DFT results

Compound & Space group & Functional & DOS near E$_{F}$ (about ±0.2 eV) [states/eV per atom] \\
\hline
CuAg$_{5}$ & P4/mmm, No. 123 & TM & 0.278 \\